AlSb, Na(Al) defect, sublattice concentration 1/16 by r²SCAN (remark: doubtful: the moment doesn't fit the electron count, so bands are partly filled on this k-mesh) => total spin moment per cell 0.889 μB, largest atomic spin magnetic moment 0.076 μB
Co₇V in Fm-3m, v(V)× defect, 32-atom supercell, Co-rich conditions by MACE-MPA-0 (machine-learned potential) => ΔEf 1.7 eV
Sn₃Cl₈ in P2₁/c by DD-RSH-CAM+SOC => calculated energy gap 3.6 eV
CoMnVSi in F-43m by r²SCAN (remark: doubtful) => average DOS within approximately ±0.4 eV of the Fermi level 0.479 states/eV per atom, spin polarization around the Fermi energy 95.78 %, largest atomic spin magnetic moment 1.036 μB